Calculated properties

monoclinic In3GaP3Sb [Cm, no. 8]
functional: HSE06
mean atomic volume: 26.3 Å³ per atom